Simulation summary

We ran scalar-relativistic r2SCAN on the Zr–Bi pair (neutral atoms, isolated) (lowest state identified, spin-unrestricted SCF) (remark: spin-contaminated, so the true ground state's may differ) and found that its net unpaired electron count at an internuclear distance of 1.2 Å is 1.
We ran HSE06 on r2SCAN+rVV10 geometries on (Al, Ta) co-doped rutile TiO2 with 1 Al and 1 Ta on Ti sites in 8 formula units (lowest-energy arrangement considered, (101) film with in-plane lattice parameters fixed to those of RuO2, SG P1) (remark: not checked against measurements; for one orientation of the dopants) and found that its theoretical bandgap is 3.62 eV.